MoSTe (R3m), +1% biaxial strain in the (0001) plane
functional: PET-OMAD-S+D3(BJ) (machine-learned potential)
strain energy per atom: 3.036 meV per atom
mean in-plane stress (negative in compression): 2.609 GPa

CdAs2 (cadmium diarsenide) (#98), uniaxial [110] strain of -2.25%
functional: r²SCAN
strain energy per atom: 2.766 meV per atom
tension-positive uniaxial stress: -1.554 GPa

ordered Cd0.2Hg0.8Se0.6Te0.4 (#44), (001) biaxial strain, ε = -0.8%
functional: HSE06
strain energy per atom: 0.570 meV per atom
mean in-plane stress (negative in compression): -0.355 GPa

Ba3SrNb2O9 (#164), uniaxial [11-20] strain of +2%
functional: MACE-MPA-0 (machine-learned potential)
strain energy per atom: 2.616 meV per atom
tension-positive uniaxial stress: 2.531 GPa

Rb2BiSbO4 (#5), uniaxial [100] strain of -1.5%
functional: PBEsol
strain energy per atom: 0.510 meV per atom
tension-positive uniaxial stress: -0.520 GPa

Rb4KH5 (R-3m), -3% biaxial strain in the (0001) plane
functional: r²SCAN
strain energy per atom: 3.860 meV per atom
mean in-plane stress (negative in compression): -0.821 GPa

ordered Sn0.25Ge0.125Si0.625 (#156), (0001) biaxial strain, ε = +0.8%
functional: HISS+SOC
strain energy per atom: 1.806 meV per atom
mean in-plane stress (negative in compression): 1.526 GPa

Pt2Cu3 (#166), (0001) biaxial strain, ε = -2.4%
functional: SevenNet-l3i5 (machine-learned potential)
strain energy per atom: 19.51 meV per atom
mean in-plane stress (negative in compression): -10.07 GPa

CsCuS (#63), uniaxial [010] strain of +2.4%
functional: PBEsol
strain energy per atom: 1.405 meV per atom
tension-positive uniaxial stress: 0.571 GPa

Ba2CN2Br2 (#12), (001) biaxial strain, ε = -1.5%
functional: PBEsol
strain energy per atom: 1.623 meV per atom
mean in-plane stress (negative in compression): -0.679 GPa

chalcopyrite silver aluminium telluride, (110) biaxial strain, ε = -0.8%
functional: r²SCAN
strain energy per atom: 0.946 meV per atom
mean in-plane stress (negative in compression): -0.616 GPa

Ga7N2P2As3 (#160), ε_biax = +1.5% in the (0001) plane, all other strains zero
functional: r²SCAN
strain energy per atom: 5.447 meV per atom
mean in-plane stress (negative in compression): 3.005 GPa

Sc2YAl2N5 (R3m), +3% biaxial strain in the (0001) plane, other dimensions held
functional: r²SCAN
strain energy per atom: 30.79 meV per atom
mean in-plane stress (negative in compression): 14.34 GPa

MgInAlO4 (#160), uniaxial [0001] strain of +1%
functional: MACE-MPA-0 (machine-learned potential)
strain energy per atom: 0.703 meV per atom
tension-positive uniaxial stress: 1.961 GPa

Sc6WO12 (#148), shear strain of +3.6% between the [1-100] and [0001] directions
functional: r²SCAN
strain energy per atom: 4.594 meV per atom
σ_shear: 3.611 GPa

SrLaPSe (R3m), -0.8% biaxial strain in the (0001) plane
functional: PBEsol
strain energy per atom: 1.189 meV per atom
mean in-plane stress (negative in compression): -0.845 GPa

Ga2AlP3 (#156), (0001) biaxial strain, ε = +1%
functional: PBEsol+D3(BJ)
strain energy per atom: 2.376 meV per atom
mean in-plane stress (negative in compression): 1.933 GPa

BaNiF6 (R-3m), -1% uniaxial strain along [1-100]
functional: vdW-DF3-opt2
strain energy per atom: 0.343 meV per atom
tension-positive uniaxial stress: -0.835 GPa

Li4AgCl5 (#160), uniaxially strained by +2% along [1-100], zero transverse strain
functional: r²SCAN+D4
strain energy per atom: 0.937 meV per atom
tension-positive uniaxial stress: 0.700 GPa

ordered In0.6Al0.4As0.2Sb0.8 (#160), (10-10) biaxial strain, ε = -2%
functional: SevenNet-0 (machine-learned potential)
strain energy per atom: 5.066 meV per atom
mean in-plane stress (negative in compression): -1.249 GPa

SrAsH (P21/m), -0.8% biaxial strain in the (010) plane
functional: r²SCAN
strain energy per atom: 0.646 meV per atom
mean in-plane stress (negative in compression): -0.582 GPa

roquesite (copper indium sulfide), ε_biax = -3% in the (100) plane, all other strains zero
functional: PET-MAD-S 1.6 (machine-learned potential)
strain energy per atom: 19.02 meV per atom
mean in-plane stress (negative in compression): -5.155 GPa

Zr2P2O (C2/m), -2% biaxial strain in the (100) plane
functional: PET-MAD-S 1.6 (machine-learned potential)
strain energy per atom: 10.82 meV per atom
mean in-plane stress (negative in compression): -4.678 GPa

B2NP (#160), (10-10) biaxial strain, ε = +3%
functional: WC
strain energy per atom: 25.95 meV per atom
mean in-plane stress (negative in compression): 14.83 GPa